First-principles data

Calculations on diffusion of the Si self-interstitial along the coincidence interface of tetragonal MoSi2(110) with Ti-terminated TiN(111) (near-coincidence 4:9 cell, rotated through 0.1°, TiN layer under 0.9% and 0.6% in-plane strain) with DFT-PBEsol (remark: the same calculation in r2SCAN missed its lab check; an idealized interface; may depend on the cell's width) yield a migration barrier in the easiest direction minus the bulk's, plus the segregation energy of -1.07 eV.